Task: estimate the r2SCAN-D4//ωB97X-D3(BJ) result for the gas-phase dissociative ionization e⁻ + BCl3(SMe2) → BCl3 + Me2S⁺ + 2 e⁻ (remark: not checked against measurements).
Answer: thermochemical reaction threshold ΔE(0 K) 9.06 eV